With DFT-r2SCAN, we obtain for Zn2SiO4-III (Pnma) (at 300 K) a lattice contribution to the thermal conductivity parallel to a of 8.8 W m-1 K-1, a lattice thermal conductivity κ$_l$ in the b direction of 13 W m-1 K-1 and a κ$_{ph}$ ∥ c of 13 W m-1 K-1.
With DFT-r2SCAN, we obtain for Ca$_2$AgO$_3$ (C2/m) a calculated E$_g$ of 0.23 eV.